| crystal | symmetry | functional | remark | total energy relative to the beta-tin structure [meV/atom] |
|---|---|---|---|---|
| body-centered tetragonal Sn | #139 | r²SCAN+SOC | doubtful: it includes the strain energy of another functional's geometry | 100.1 |